Simulation summary

TiV9O10 (space group C2/c), (101) surface, on: cation | r²SCAN+U | adsorption energy of CO on a metal or metalloid ion: -1.59 eV | adsorption energy of H2O on a metal or metalloid ion: -0.69 eV | adsorption energy of CO on a metal or metalloid ion less that of H2O: -0.89 eV
VMn2C2 (space group Cmcm) | DFT-r2SCAN | theoretical band gap: 0.00 eV
Cr3Au2Si6(001) surface (space group Immm), another cut, no spin | DFT-r2SCAN | surface energy: 1.17 J/m2
In8Al4SbAs11 (space group Cm) | r²SCAN+rVV10 | density: 5.12 g/cm³ | cohesive energy: 3.44 eV/atom
Ni3SnGe (space group Pnma) | DFT-r2SCAN | density: 8.87 g/cm³ | energy above competing phases: 7 meV/atom | cohesive energy: 4.46 eV/atom | states at Fermi level: 0.58 per eV per atom
HfTi2Hg4 (space group I4/mmm) | DFT-r2SCAN | volume: 19.7 Å³/atom
Sc2WO6 (space group P2/c) | DFT-r2SCAN | density: 6.27 g/cm³ | energy above competing phases: 6 meV/atom | cohesive energy: 6.88 eV/atom
rhombohedral copper scandium oxide, nitrogen at the oxygen position | the study of a defect (r²SCAN, against HSE06's band edges, with one trapped carrier's self-interaction removed) | defect's formation energy in mid-gap, under the growth that favours it: 3.24 eV